First-principles data

HISS predicts that a neutral Ni vacancy in Ta2V3Ni (R-3m) (24-atom cell) has a D(E) averaged from about 0.4 eV below to about 0.4 eV above E<sub>F</sub> of 0.782 states/eV per atom.
vdW-DF-cx gives neutral cobalt on the nickel site in trigonal Co<sub>2</sub>NiAl<sub>3</sub> (P3m1, No. 156) (54-atom cell) a D(E) averaged from about 0.4 eV below to about 0.4 eV above E<sub>F</sub> of 0.735 states/eV per atom, an electron spin polarization in an energy window around E<sub>F</sub> of -36.11 %, a total magnetization of the cell of 21.92 Bohr magnetons and a largest local magnetic moment (spin contribution) of 1.365 Bohr magnetons.